Within optPBE-vdW, the YScTe$_3$ (010) surface (space group No. 11) (6.3 Å film) (remark: doubtful: it includes the strain energy of another functional's geometry) is found to have a surface energy of 0.70 J/m2.
the SrScPt$_2$Zn (100) surface (space group No. 119) (4.2 Å film) was studied in PBEsol, where its surface energy equals 1.15 J/m2.